Computed values

formula; case; method; remark; transition-state interatomic distance of the Mo–F bond broken in the reaction [Å]; lower-bound estimate of the transition structure's imaginary frequency [cm-1]
bare Mo(110); reaction MoF6 → MoF5* + F* (dissociative adsorption), 1.12 nm² cell; r2SCAN+rVV10; "a structure isn't fully relaxed; other bonds change too; the saddle covers only a later part of the step"; 2.35; 30